Simulation summary

r2SCAN predicts that Ni4Pt3PdFe4Co4 in C2/m has a V/N of 12.4 Å^3/atom.

HSE06 gives a sheet of HfSnPtS6 in P312 (4 layers) (remark: doubtful: the cell may not be fully relaxed) a VBM depth below vacuum of 7.09 eV.

r2SCAN predicts that Ag substituting for Hg (site 2 of 4) in MgCd2Hg4Te7 in P1 (1 in 8) has a substitution energy E_sub of 0.59 eV.

r2SCAN predicts that Ni6Ti7 in R-3m has a V/N of 13.5 Å^3/atom.

r2SCAN predicts that La2SiGe in P21/m has a N(E) within ~0.4 eV of EF of 0.751 states/eV per atom and an enthalpy of mixing ΔH_mix from the Cmcm end members LaGe and LaSi of 7.723 meV atom⁻¹.

HSE03 predicts that Rh3Ti2Mg in P4/mmm has a N(E) within ~0.4 eV of EF of 0.584 states/eV per atom.

rev-vdW-DF2 gives a (0001)-oriented AlTaSi surface in P3212 (13.5 Å film) a calculated E_gap of 0.00 eV.

r2SCAN predicts that GaSO3H in P-1 has a hole effective mass mh* harmonically averaged over directions of 2.759 mₑ.